Simulation summary

[DFT-HSE06] WGe2 (I4/mmm), Mg substituting for Ge, 1 in 18: substitution energy E_sub = 0.33 eV
[evGW0@r2SCAN] monoclinic Bi2In3SbS6 (Cm): theoretical VBM–CBM gap = 1.36 eV
[PBEsol+DMFT] Co2Pt2NiAl (C2/m): largest paramagnetic-state d-shell local moment at long times = 1.316 μ_B, largest instantaneous d-shell moment m_inst = 1.765 μ_B, mass enhancement m*/m = 3.487
[optPBE-vdW] (110)-oriented tetragonal MgCa2Ba surface (P4mm), 5.8 Å thick (remark: doubtful: it includes the strain energy of another functional's geometry): surface formation energy = 0.46 J m-2
[MS0] orthorhombic Al3GaIn2Sb6 (Pmm2), tin-for-aluminum substitution (site 1 of 2), 1 out of 6 (remark: doubtful: it includes the strain energy of another functional's geometry): substitution energy E_sub = 1.10 eV
[DFT (LDA)] tetragonal Al2ZnTa (P4/mmm), neutral tantalum vacancy defect, periodic cell with 32 atoms: density of electronic states g(E) within roughly 0.4 eV on either side of the Fermi level = 0.331 states/eV per atom
[DFT-PBEsol] cubic ordered Ta0.375Nb0.625 (Im-3m): volume per atom = 17.6 Å³ per atom
[DFT-HSE06] (001)-oriented orthorhombic Rh3W surface (Pmmn), 14.2 Å thick: E_vac − EF = 5.00 eV
[r2SCAN+SOC] tetragonal Zn2Pt9Nb (P4/mmm), neutral platinum vacancy defect (site 3 of 4), 24-site supercell, all Δμ = 0 relative to the elemental phases (remark: doubtful: it includes the strain energy of another functional's geometry): formation energy E_f = 1.65 eV
[rev-vdW-DF2] tetragonal Ga4InAu3Ba2 (P-4m2): density of electronic states g(E) within roughly 0.4 eV on either side of the Fermi level = 0.502 states/eV per atom
[HISS] Pd2SrSb2, thin (100)-oriented layer, roughly 14 Å in thickness, outermost Pd sites occupied by Pt: theoretical VBM–CBM gap = 0.00 eV
[DFT-r2SCAN] 4H-SiC (P63mc), (10-10) surface, 5.3 Å film, hydrogen-capped: film thickness t between the outermost non-hydrogen atom centers = 4.405 Å, shortest distance between non-H atoms = 1.871 Å